First-principles data

the transition state of the gas-phase abstraction Ni(tmeda)Cl2 + H → Ni(CH3N(CH3)CH2CHN(CH3)CH3)Cl2 + H2, doublet path; tmeda: tetramethylethylenediamine
functional: ωB97X-D3(BJ)
remark: spin-contaminated
imaginary-mode wavenumber (magnitude): 952 1/cm
Ni–H bond length (additional bond between the reactants): 1.77 angstrom
Mayer bond order for the additional inter-reactant Ni-H bond: 0.22
Hirshfeld group charge Q of the atoms originating from the first reactant: -0.01 e
total spin population on the atoms of the first reactant: 1.01

gas-phase oxidative-addition TS for CuCl + CH3OH → CuH(CH3O)Cl, on the triplet surface
functional: ωB97X-D3(BJ)
imaginary-mode wavenumber (magnitude): 1420 1/cm
Hirshfeld group charge Q of the atoms originating from the first reactant: 0.12 e
total spin population on the atoms of the first reactant: 1.18

transition state of the gas-phase abstraction reaction between TiF4 and SiCl3 to give TiF3 and SiCl3F, doublet pathway
functional: ωB97X-D3(BJ)
imaginary-mode wavenumber (magnitude): 198 1/cm
Ti–Si bond length (additional bond between the reactants): 2.72 angstrom
Mayer bond order for the additional inter-reactant Ti-Si bond: 0.44
Hirshfeld group charge Q of the atoms originating from the first reactant: -0.13 e
total spin population on the atoms of the first reactant: 0.47

transition state of the gas-phase protolysis CoCp(CO)2 + HI → CoI(CO)2 + CpH, on the triplet surface
functional: ωB97X-D3(BJ)
imaginary-mode wavenumber (magnitude): 198 1/cm
Hirshfeld group charge Q of the atoms originating from the first reactant: -0.04 e
total spin population on the atoms of the first reactant: 1.96

transition state of the gas-phase ligand exchange Ru(CH3)Cp(CO)2 + Si2H6 → RuHCp(CO)2 + CH3SiH2SiH3, along the singlet reaction coordinate
functional: ωB97X-D3(BJ)
imaginary-mode wavenumber (magnitude): 193 1/cm
Ru–Si bond length (additional bond between the reactants): 2.48 angstrom
Mayer bond order for the additional inter-reactant Ru-Si bond: 0.52
Hirshfeld group charge Q of the atoms originating from the first reactant: 0.15 e

transition state of the gas-phase reaction MoO2Br2 + Si(OOH)(OSiH3)3 → MoO2(OOSi(OSiH3)3)Br + HBr, singlet path; second reactant: a molecular model of a hydroperoxide; surface modeled: silica
functional: ωB97X-D3(BJ)
remark: another of the model's groups binds in the highest saddle, which may lie too low
imaginary-mode wavenumber (magnitude): 734 1/cm
Mo–O bond length (additional bond between the reactants): 2.26 angstrom
Mayer bond order for the additional inter-reactant Mo-O bond: 0.20
Hirshfeld group charge Q of the atoms originating from the first reactant: -0.04 e

transition state of the gas-phase abstraction Ir(MeCp)(cod) + CH3 → Ir(cyclo[CH2CH2CHCHCH2CHCHCH])(MeCp) + CH4, doublet path; cod: 1,5-cyclooctadiene
functional: ωB97X-D3(BJ)
imaginary-mode wavenumber (magnitude): 1593 1/cm
Hirshfeld group charge Q of the atoms originating from the first reactant: 0.04 e
total spin population on the atoms of the first reactant: 0.46

first-order saddle point on the gas-phase potential energy surface for Si(CH3)3(OCH3) + Si(OH)2(OSiH3)2 → Si(CH3)3(OSi(OH)(OSiH3)2) + CH3OH, singlet path; second reactant: a molecular model of a geminal silanol; surface modeled: silica
functional: ωB97X-D3(BJ)
imaginary-mode wavenumber (magnitude): 218 1/cm
Hirshfeld group charge Q of the atoms originating from the first reactant: 0.19 e

gas-phase TS for protolytic formation of SiBr3OCHO from SiBr4 and HCOOH with release of HBr, along the singlet reaction coordinate
functional: ωB97X-D3(BJ)
imaginary-mode wavenumber (magnitude): 159 1/cm
Hirshfeld group charge Q of the atoms originating from the first reactant: -0.21 e

the transition state of the gas-phase reaction WF6 + SiH3OSiOSiH3 → W(SiF(OSiH3)2)F5, singlet path; second reactant: a molecular model of a twofold Si, which is a silylene; surface modeled: silica
functional: ωB97X-D3(BJ)
imaginary-mode wavenumber (magnitude): 70 1/cm
Hirshfeld group charge Q of the atoms originating from the first reactant: -0.35 e

transition state (TS) of MoO2Br2(g) + Si(OH)(OSiH3)3(g) → MoO2(OH)Br(g) + SiBr(OSiH3)3(g), singlet path; second reactant: a molecular model of a lone silanol; surface modeled: silica
functional: ωB97X-D3(BJ)
imaginary-mode wavenumber (magnitude): 93 1/cm
Hirshfeld group charge Q of the atoms originating from the first reactant: 0.09 e

gas-phase silyl-transfer TS leading from the reactants AlCl3 and SiH2Cl2 to the products Al(SiHCl2)Cl2 and HCl, along the singlet reaction coordinate
functional: ωB97X-D3(BJ)
imaginary-mode wavenumber (magnitude): 839 1/cm
Al–H bond length (additional bond between the reactants): 1.86 angstrom
Mayer bond order for the additional inter-reactant Al-H bond: 0.15
Hirshfeld group charge Q of the atoms originating from the first reactant: -0.01 e

transition state of the gas-phase reaction Hf(CH3O)3Cp + B(OH)(OSiH3)2 → Hf(OB(OSiH3)2)(CH3O)2Cp + CH3OH, singlet path; second reactant: a molecular model of boron's hydroxyl; surface modeled: silica
functional: ωB97X-D3(BJ)
imaginary-mode wavenumber (magnitude): 832 1/cm
Hirshfeld group charge Q of the atoms originating from the first reactant: 0.16 e

gas-phase silyl-transfer TS leading from the reactants MoOF4 and SiH4 to the products MoO(SiH3)F3 and HF, along the singlet reaction coordinate
functional: ωB97X-V
imaginary-mode wavenumber (magnitude): 1230 1/cm
Mo–H bond length (additional bond between the reactants): 1.95 angstrom
Mayer bond order for the additional inter-reactant Mo-H bond: 0.23
Hirshfeld group charge Q of the atoms originating from the first reactant: -0.12 e

transition state of the gas-phase abstraction reaction between MoO2F2 and CH3 to give MoO2F and CH3F, doublet pathway
functional: ωB97X-D3(BJ)
imaginary-mode wavenumber (magnitude): 1000 1/cm
Mo–C bond length (additional bond between the reactants): 3.45 angstrom
Mayer bond order for the additional inter-reactant Mo-C bond: 0.29
Hirshfeld group charge Q of the atoms originating from the first reactant: -0.22 e
total spin population on the atoms of the first reactant: 0.54

the transition state of the gas-phase reaction RuO4 + Si(OH)(NH2)3 → RuO3(OSi(NH2)3)(OH), singlet path; second reactant: a molecular model of a silanol on nitride; surface modeled: silicon nitride
functional: ωB97X-D3(BJ)
imaginary-mode wavenumber (magnitude): 1099 1/cm
Hirshfeld group charge Q of the atoms originating from the first reactant: 0.09 e